First-principles data

m-ZrO₂, Y_{Zr}-N_{O} complex, charge +3, spin 1/2, on the O site with 3 Zr at a mean 2.09 Å, about C1 symmetry, nucleus: O with 1 N at 1.34 Å and 3 Zr at 2.28 to 2.58 Å, 1.34 Å from the atom with the most spin / r2SCAN on HSE06 geometries (remark: in a test radical the isotropic part was over 25% off the all-electron value) / isotropic ¹⁷O hyperfine coupling a: -30.9 MHz / axial ¹⁷O hyperfine coupling b (A∥ = a + 2b): -32.4 MHz